Computed values

SrCa3Ge4O12 (Pm) by mTASK -> calculated smallest direct gap 3.246 eV
gallium aluminum antimonide Ga5Al2Sb7 (I-4m2), [001] axis strained uniaxially by -1.2% by HSE06 -> calculated smallest direct gap 1.009 eV, energy relative to the unstrained cell 0.923 meV/atom, uniaxial stress, positive in tension -0.756 GPa
yttrium copper telluride YCuTe2 (C2/m) by HSE06 -> calculated smallest direct gap 1.275 eV, hole mass (harmonic mean over directions) 0.317 m_e, shear modulus (Hill average) 21.00 GPa, Young's modulus (Hill average) 53.58 GPa, Poisson's ratio (Hill average) 0.276, longitudinal speed of sound in a polycrystal 3.357 km/s
In7GaSe5S3 (P3m1) by r2SCAN+D3(BJ) -> calculated smallest direct gap 0.770 eV
magnesium hydride MgH2 (Pnma) by HSE06 -> calculated smallest direct gap 4.357 eV
C8H8OS2 (P-1) by MGGAC -> calculated smallest direct gap 2.462 eV
Al2Te3 (I41md) by HSE06 -> calculated smallest direct gap 2.629 eV, hole mass (harmonic mean over directions) 0.389 m_e [measured: Al2Te3 (wurtzite, P63mc): optical gap 2.2 eV (300 K)]
GeS2 (P42/nmc), under 2 GPa pressure by r2SCAN50 -> calculated smallest direct gap 5.231 eV
Ag2ZnGeSe4 (Pmn21) by LDA (remark: doubtful: the gap is so narrow that the bands may be crossed or inverted) -> calculated smallest direct gap 0.105 eV
magnesium lanthanum tantalum oxide Mg2LaTaO6 (R-3), [11-20] axis strained uniaxially by +2% by AM05 -> calculated smallest direct gap 4.239 eV
potassium fluoride KF5 (I41/amd) by HSE06 -> calculated smallest direct gap 2.143 eV
MgP2O6 (P-31m) by HSE06 -> calculated smallest direct gap 8.797 eV, shear modulus (Hill average) 124.0 GPa, Young's modulus (Hill average) 305.7 GPa, elastic constant C11 541.6 GPa, elastic constant C12 162.7 GPa, elastic constant C13 55.17 GPa